compound, space group, system, method, remark, electron band mass [m₀]
cristobalite-type BPO4, I-4, -, PBE+D3, -, 0.58
BaPbHfZrO6, Pmmm, -1% uniaxial strain along [010], rSCAN, doubtful, 0.64
ordered Si0.5Ge2.5N4, Pm, -1.5% (001) biaxial strain, DFT (PBEsol), -, 0.30
CdZnSSe, P3m1, on the lattice of HgZnSSe, DFT-LDA, -, 0.08